Simulation summary

B₄W in P6₃/mmc, #194 by r²SCAN => cell length a 2.950 Å, lattice parameter c 10.95 Å, ρ_calc 9.133 g/cm3, mean NN distance 1.823 Å, minimum distance between any two atoms 1.720 Å
AlCCrTa in P6̄m2, #187 by GGA-PBEsol => cell length a 2.976 Å, lattice parameter c 13.14 Å
RuNiGaAl in Pmmm, Sn substituting for Al, 12.5% Sn by r²SCAN => cell length a 3.039 Å, lattice constant b 4.117 Å, lattice parameter c 4.109 Å, average distance from the dopant site to its 8 nearest neighbors 2.602 Å, relative change in volume per atom 1.899 %
Au₆GeMg in P4/mmm, #123 by r²SCAN (remark: doubtful: the k-mesh, or the interpolation on it, may be too coarse) => cell length a 4.079 Å, lattice parameter c 8.459 Å
AlCa₂GaIr₂ in C2/c, #15 by r²SCAN => cell length a 8.360 Å, lattice constant b 13.88 Å, lattice parameter c 5.917 Å
Mn2CrCGe in I4/mcm by GGA-PBEsol (remark: doubtful) => cell length a 5.191 Å, lattice parameter c 7.965 Å, ρ_calc 7.629 g/cm3, mean NN distance 2.019 Å, minimum distance between any two atoms 1.904 Å
In₂O₅Si in P1̄, #2, Pb substituting for In (PbIn) (site 4 of 4), substitution level 1/8 by r²SCAN => cell length a 6.362 Å, lattice constant b 7.728 Å, lattice parameter c 8.652 Å, average distance from the dopant site to its 6 nearest neighbors 2.321 Å, relative change in volume per atom 2.296 %
Nb₃Ni₅Sb₅ in C2, #5, Mo substituting for Nb (MoNb) (site 1 of 2), substitution level 1/6 by r²SCAN => cell length a 13.01 Å, lattice constant b 5.932 Å, lattice parameter c 9.217 Å, average distance from the dopant site to its 4 nearest neighbors 2.441 Å, relative change in volume per atom -0.602 %
gamma′-AlNi₃ in Pm3̄m, #221, Nb substituting for Al (NbAl), substitution level 1/8 by r²SCAN => cell length a 3.539 Å, average distance from the dopant site to its 12 nearest neighbors 2.534 Å, relative change in volume per atom 1.112 %
InMgRhZr in F4̄3m, #216 by r²SCAN => cell length a 6.599 Å, ρ_calc 7.702 g/cm3, mean NN distance 2.858 Å, minimum distance between any two atoms 2.858 Å
CaO₆PbSn₂ in Amm2, #38 by r²SCAN => cell length a 3.809 Å, lattice constant b 7.744 Å, lattice parameter c 9.601 Å
Ba3Au3Ag2 in P21/m, In substituting for Ag, 1 in 8 by r²SCAN => cell length a 4.821 Å, lattice constant b 16.76 Å, lattice parameter c 6.436 Å, average distance from the dopant site to its 10 nearest neighbors 3.302 Å, relative change in volume per atom -0.008 %
RaPdO3 in P63mc, Ag substituting for Pd, 1 in 6 by r²SCAN => cell length a 5.865 Å, lattice parameter c 5.341 Å, average distance from the dopant site to its 6 nearest neighbors 2.106 Å, relative change in volume per atom 0.329 %
CdSnZn2Te4 in C2/m by r²SCAN => cell length a 14.07 Å, lattice constant b 4.217 Å, lattice parameter c 7.263 Å, ρ_calc 6.826 g/cm3, mean NN distance 2.918 Å, lattice parameter β (conventional cell) 100.0 deg
GaHf₂Mn₃ in R3̄m, #166 by GGA-PBEsol => cell length a 4.853 Å, lattice parameter c 12.40 Å
2H-Te₂W, Li substituting for W (LiW), substitution level 1/8 by r2SCAN+rVV10 => cell length a 3.537 Å, lattice parameter c 14.46 Å, average distance from the dopant site to its 6 nearest neighbors 2.846 Å, relative change in volume per atom 1.738 %